Simulation summary

Compound & Space group & Method & Remark & ΔE_mix vs. I-42m LiCd2GaS4 and I-42m LiCd2GaSe4 [meV per atom] \\
\hline
orthorhombic LiCd2GaSe2S2 & Fmm2 & DFT (LDA) & doubtful: it includes the strain energy of another functional's geometry & 4.727 \\
monoclinic LiCd2GaSeS3 & Cm & DFT-HSE06 & doubtful: it includes the strain energy of another functional's geometry & 3.522 \\